Computed values

At the r2SCAN+rVV10 level, the etch step Cl2(g) → Cl (on the site's neighbour Si) + Cl (on the site's own Si), with the surface's Si-Si parted (the first reaction of Cl2 near the Si-Si back bond of (*O)(*Si)(*SiCl)SiCl; O inserted in one of its back bonds) on Cl-Si(100) surface (2×1, 1 Cl on each dimer atom) (supercell cross-section 1.18 nm²) shows a TS bond distance of the Cl–Cl bond cleaved in the reaction of 2.14 Å.